First-principles data

Within TPSSh, triclinic C10H10O4Te2 in P-1 is found to have a computed VBM–CBM gap of 3.3 eV.
Within r2SCAN, monoclinic C4H7BrINTe2 in Cc is found to have a computed VBM–CBM gap of 1.9 eV.
C4H4GaI3N2 in P-1 (at 4 GPa) was studied in HSE06+D3(BJ), where its computed VBM–CBM gap equals 3.0 eV.
tetragonal La2Hf2O5Se2 in I4/mmm was studied in HSE03, where its computed VBM–CBM gap equals 2.6 eV.
Within MS-B86bl, orthorhombic As2S2Se in Immm is found to have a computed VBM–CBM gap of 0.0 eV. In the lab, As2S2Se (amorphous) shows an optical gap of 1.79 eV (298 K, glass; edge at 15% transmission, 0.178 cm thick (absorption about 8 cm-1), optical transmission).
tetragonal Mn2CoPd in P4/mmm was studied in PBEsol, where its computed VBM–CBM gap equals 0.0 eV.
Within r2SCAN, cubic SiSn in Fm-3m is found to have a computed VBM–CBM gap of 0.0 eV.
Within evGW0@r²SCAN, rock-salt yttrium mononitride in Fm-3m (biaxially strained by -1.5% in the (111) plane, cell otherwise fixed) is found to have a computed VBM–CBM gap of 0.8 eV. In experiments on unstrained YN (Fm-3m), the band gap is 1.5 eV.